First-principles data

Within DD-PBE0 on HSE06 geometries, the vacancy-Sn pair (V_Ga–Sn_Ga) in zinc-blende gallium(III) arsenide (charge -1, spin 1/2, about C1 symmetry, nucleus: As with 4 Ga at 2.45 to 2.48 Å, 4.09 Å from the atom with the most spin) (remark: probably depends on the cell's size; sensitive to the k-mesh; the isotropic part lacks core polarization) is found to have an isotropic ⁷⁵As hyperfine coupling a of 12.3 MHz and an axial ⁷⁵As hyperfine coupling b (A∥ = a + 2b) of 17.4 MHz.